* Al<sub>2</sub>B<sub>4</sub>N<sub>3</sub>P<sub>3</sub> (C222): r²SCAN longest P–neighbour distance in the first coordination sphere 2.258 Å
* ScHfMo<sub>4</sub> (F-43m), at 5 GPa: HSE volume per atom 17.4 Å^3/atom
* CoGe2 (Pnnm), on the lattice of IrGe2: GAM near-Fermi-level density of states (DOS, window half-width ≈ 0.2 eV) 0.472 states/eV per atom, highest spin magnetic moment among all atomic sites 0.909 μ_B
* Sn3HfO8 (Immm), on the lattice of Sn3GeO8: r²SCAN calculated band-gap energy 3.27 eV
* Zr<sub>2</sub>V<sub>3</sub>Mn (R-3m): GGA-PBEsol lowest q = 0 optical phonon frequency ν<sub>opt</sub> (minus sign if imaginary) 160.2 cm-1
* Pb<sub>4</sub>Sb<sub>2</sub>O (I4/mmm): GGA-PBEsol formation energy -0.23 eV per atom
* Y2ScZn (P4mm): r²SCAN unit-cell edge length a 3.467 Å, unit cell dimension c 8.639 Å, mass per unit volume 4.607 g/cm³, mean distance to the closest neighbouring atom 3.072 Å
* BaRhAsO<sub>6</sub> (P312): HSE formation energy -1.48 eV per atom
* Ni2AgCuIn2 (P3m1), -3% biaxial strain in the (11-20) plane: r²SCAN lowest q = 0 optical phonon frequency ν<sub>opt</sub> (minus sign if imaginary) 64.44 cm-1
* AgZn2InO4 (I-42m), -2% uniaxial strain along [110]: GGA-PBEsol volume per atom 13.6 Å^3/atom
* Mg<sub>2</sub>MnRuAl<sub>2</sub> (Cmmm): GGA-PBEsol volume per atom 18.2 Å^3/atom
* ordered BeTe<sub>0.75</sub>Se<sub>0.25</sub> (Amm2), (010) plane strained biaxially by +2%: HSE calculated direct band gap 2.456 eV, strain energy E<sub>s</sub> 5.844 meV per atom, mean in-plane stress σ<sub>∥</sub> (positive = tensile) 2.086 GPa
* RuAlCl<sub>6</sub> (R-3m), uniaxial [0001] strain of -1%: r2SCAN+rVV10 (remark: not the ground state) net spin moment 0.00 μB/atom
* CaCd3F8 (Pm-3m): HISS+SOC mixing energy relative to CaF<sub>2</sub> and CdF<sub>2</sub> in the Fm-3m structure 1.395 meV per atom
* TiPt2Se6 (P-3m1), at 6 GPa: rVV10 lowest q = 0 optical phonon frequency ν<sub>opt</sub> (minus sign if imaginary) 39.94 cm-1
* Cs<sub>2</sub>MgSnTe<sub>4</sub> (I-42m): TPSS volume per atom 40.6 Å^3/atom